Simulation summary

When hexagonal ZrAsH (space group P-6m2, #187) is calculated with r²SCAN, the average Bader volume of Zr is 12.8 Å³, the average Bader volume of As is 23.1 Å³ and the average Bader volume of H is 5.9 Å³.
When rhombohedral Fe6ZrGe4 (space group R-3m, #166) is calculated with r²SCAN, the average Bader volume of Zr is 13.9 Å³, the average Bader volume of Fe is 11.6 Å³ and the average Bader volume of Ge is 16.7 Å³.
We ran r²SCAN on tetragonal AgNi3La2Si4 (space group P-4m2, #115) and found that its average Bader volume of La is 20.0 Å³, its average Bader volume of Ni is 14.9 Å³, its average Bader volume of Ag is 18.5 Å³ and its average Bader volume of Si is 16.5 Å³.
We ran r2SCAN+U on monoclinic Ti2CoO5 (space group C2/c, #15) and found that its average Bader volume of Co is 9.1 Å³, its average Bader volume of Ti is 7.0 Å³ and its average Bader volume of O is 12.4 Å³.
When orthorhombic ScYBa2S5 (space group Cmc2_1, #36) is calculated with r2SCAN+rVV10, the average Bader volume of Ba is 25.9 Å³, the average Bader volume of Y is 14.8 Å³, the average Bader volume of Sc is 10.9 Å³ and the average Bader volume of S is 31.3 Å³.
We ran r2SCAN+U on NaUBrCl4 (space group C2/m) and found that its average Bader volume of Na is 10.1 Å³, its average Bader volume of U is 19.5 Å³, its average Bader volume of Br is 40.3 Å³ and its average Bader volume of Cl is 36.5 Å³.
We ran r2SCAN+U+rVV10 on rhombohedral CH2CoO3 (space group R-3, #148) and found that its average Bader volume of Co is 9.3 Å³, its average Bader volume of H is 4.6 Å³, its average Bader volume of C is 6.4 Å³ and its average Bader volume of O is 14.8 Å³.
When orthorhombic PtScGe (space group Pnma, #62) is calculated with r²SCAN, the average Bader volume of Sc is 10.9 Å³, the average Bader volume of Pt is 24.5 Å³ and the average Bader volume of Ge is 16.6 Å³.
When tetragonal IrFeZr4 (space group I422, #97) is calculated with r²SCAN, the average Bader volume of Zr is 17.9 Å³, the average Bader volume of Fe is 20.3 Å³ and the average Bader volume of Ir is 27.1 Å³.
When monoclinic Hg2CaRb2Se4 (space group C2/m, #12) is calculated with r2SCAN+rVV10, the average Bader volume of Rb is 28.5 Å³, the average Bader volume of Ca is 14.0 Å³, the average Bader volume of Hg is 24.7 Å³ and the average Bader volume of Se is 36.7 Å³.
When monoclinic CoHfScSi2 (space group C2/m, #12) is calculated with r²SCAN, the average Bader volume of Sc is 10.3 Å³, the average Bader volume of Hf is 15.7 Å³, the average Bader volume of Co is 14.7 Å³ and the average Bader volume of Si is 18.6 Å³.
We ran r²SCAN on LaMgAl (space group P63mc) and found that its average Bader volume of La is 27.1 Å³, its average Bader volume of Mg is 10.2 Å³ and its average Bader volume of Al is 44.3 Å³.